Compound	Symmetry	Case	measured	Theory	Remark	Result
cubic Rb2SiF6(1 1 0)	Fm-3m	12.2 Å slab	-	DFT (PBE)	-	surface energy 0.17 J/m²
NiSi2	Fm-3m	(111) surface, 18.7 Å film	NiSi2 (Fm-3m): work function = 5.03 eV	DFT (LDA)	-	work function 4.62 eV
tetragonal Co2FeMn(1 1 0)	P4mm	5.1 Å slab	-	MEAM (force field)	-	surface energy 2.04 J/m²
monoclinic In6NP5	P2	neutral In vacancy (next to 1 N), 24-atom simulation cell	-	AM05	doubtful: the moment doesn't fit the electron count, so bands are partly filled on this k-mesh	net spin moment of the cell 0.747 μB; largest spin moment on one atom 0.481 μB
rhombohedral ZrLi2TeO6	R3	Hg dopant on a Li site (site 2 of 2), substitution level 1/8	-	WC	doubtful: it includes the strain energy of another functional's geometry	substitution energy 5.10 eV
orthorhombic Ca12SiGe3O4	Pmm2	-	-	HSEsol	doubtful: it includes the strain energy of another functional's geometry	energy of mixing from Ca3SiO and Ca3GeO in the Imma structure -0.137 meV/atom
trigonal ZnMgO2	P3m1	Ni dopant on a Zn site, substitution level 1/9	-	RPBE	doubtful: it includes the strain energy of another functional's geometry	substitution energy 2.44 eV
rhombohedral Nb2LiNaO6	R3	Ta dopant on a Nb site (site 2 of 2), substitution level 1/8	-	DFT (r2SCAN)	-	computed widest gap near the Fermi level 3.607 eV; computed gap between filled and empty levels 3.607 eV
monoclinic Ti3NbO8	P2/m	neutral O vacancy (site 2 of 4), 24-atom simulation cell	-	GFN1-xTB (tight binding)	-	density of states within about 0.4 eV of the Fermi level 0.548 states/eV per atom
rock-salt LaSb	-	Hf dopant on a La site, substitution level 1/16	-	MACE-MPA-0 (machine-learned potential)	-	substitution energy 2.08 eV
LiNbO3-type SnZnO3(11-20)	-	10.7 Å slab	-	DFT (PBE)	-	ionization potential 6.99 eV
orthorhombic MoW2Si6	C222	-	-	hybrid DFT (HSE06)	-	computed band gap 0.33 eV
Cd2SbPS6	-	neutral Sb antisite on the Cd site in a sheet, 30-atom cell, μ_i = μ_i(pure element)	-	DFT (PBE)	doubtful: it includes the strain energy of another functional's geometry	defect formation energy 1.68 eV
In6PAs5	P3m1	neutral As vacancy (site 4 of 5), 36-atom cell, from the pure elements	-	DFT (r2SCAN)	-	defect formation energy 2.91 eV
monoclinic SnCs2BrCl2I3	Cm	-	-	DFT (LDA)	-	mean electron mass 0.35 electron masses
2H-MoS2	P63/mmc	Sc dopant on a Mo site, (0001)-oriented, in-plane biaxial strain of +0.75%, 1 of 8 sites doped	-	DFT (PBE)	doubtful: it includes the strain energy of another functional's geometry	substitution energy 0.88 eV